First-principles data

chlorinated monoclinic HfO2(-111) slab with a terminal Cl density of 2.3 nm⁻² and a bridging Cl density of 6.9 nm⁻², tricarbonyl(trimethylenemethane)ruthenium adsorbed, at a gas pressure of 10 Pa, in a 1.31 nm² simulation cell by transition-state theory on ωB97M-V//r2SCAN+rVV10 (remark: not checked against measurements; includes the strain of a crowded layer) => log10(θ) at adsorption-desorption equilibrium for the intact molecule, 250 °C, reactions ignored -8.3
amorphous SiO2 surface bearing 4.1 OH groups per nm², Mo(CO)6 adsorbed on a full inhibitor layer of octylphosphonic acid (bound by OctPO3H2 + OH* → PC8H18O3* + H2O; 4.1 per nm²), at a gas pressure of 10 Pa, in a 1.45 nm² simulation cell by transition-state theory on optB88-vdW//r2SCAN+rVV10 (remark: not checked against measurements; one patch of a glass that a learned potential made; the slab has a lower form; with estimated vibrations) => log10(θ) at adsorption-desorption equilibrium for the intact molecule, 250 °C, reactions ignored -6.7
β-Si3N4(0001) with 6.0 OH and 6.0 NH per nm², carrying the product of O-H* + Mo(PhEt)2 → O-Mo(PhEt)(PhEt·H)*, H2 adsorbed, at a gas pressure of 10 Pa, in a 1.50 nm² simulation cell by transition-state theory on optB88-vdW//r2SCAN+rVV10 (remark: not checked against measurements; the reference surface relaxed to a lower form; the slab has a lower form) => log10(θ) at adsorption-desorption equilibrium for the intact molecule, 250 °C, reactions ignored -7.5
pristine TiN(100), tricarbonyl(trimethylenemethane)ruthenium adsorbed on a full inhibitor layer of dichlorodimethylsilane (bound by SiMe2Cl2 → SiC2H6Cl* + Cl*; 1.7 per nm²), less one molecule per cell,, at a gas pressure of 10 Pa, in a 1.78 nm² simulation cell by transition-state theory on optB88-vdW//r2SCAN+rVV10 (remark: not checked against measurements; its electronic state is in doubt; with estimated vibrations) => log10(θ) at adsorption-desorption equilibrium for the intact molecule, 250 °C, reactions ignored -3.9
bare Cu(111), HfCl4 adsorbed on a full inhibitor layer of 1-hexene (bound by BuCHCH2 → C6H11* + ½ H2; 2.7 per nm²), less one molecule per cell,, 1.48 nm² cell, gas at 10 Pa by transition-state theory on rev-vdW-DF2//r2SCAN+rVV10 (remark: not checked against measurements; the inhibitors move aside, over an unknown barrier; with estimated vibrations) => log10(θ) at adsorption-desorption equilibrium for the intact molecule, 250 °C, reactions ignored -2.1
(0001) face of ruthenium with atomic oxygen adsorbed in one of every four hcp hollows (2×2 periodicity), MoO2Cl2 adsorbed on a full inhibitor layer of butanethiol (bound by BuSH → C4H9S* + ½ H2; 5.7 per nm²), at a gas pressure of 10 Pa, in a 1.76 nm² simulation cell by transition-state theory on rev-vdW-DF2//r2SCAN+rVV10 (remark: not checked against measurements; with estimated vibrations) => log10(θ) at adsorption-desorption equilibrium for the intact molecule, 400 °C, reactions ignored -9.6
W (110), bare, (tert-butylimido)tris(dimethylamido)tantalum adsorbed on a full inhibitor layer of butanethiol (bound by BuSH → C4H9S* + ½ H2; 6.1 per nm²), at a gas pressure of 10 Pa, in a 1.48 nm² simulation cell by transition-state theory on rev-vdW-DF2//r2SCAN+rVV10 (remark: not checked against measurements; with estimated vibrations) => log10(θ) at adsorption-desorption equilibrium for the intact molecule, 250 °C, reactions ignored -11.8
Mo(110), with half a layer of O in threefold hollows (2×1), MoCl5 adsorbed on a full inhibitor layer of (dimethylamino)trimethylsilane (bound by SiMe3(NMe2) → SiC3H9* + C2H6N*; 1.1 per nm²), 1.82 nm² cell, gas at 10 Pa by transition-state theory on r2SCAN+rVV10 (remark: not checked against measurements; with estimated vibrations) => log10(θ) at adsorption-desorption equilibrium for the intact molecule, 400 °C, reactions ignored 0.0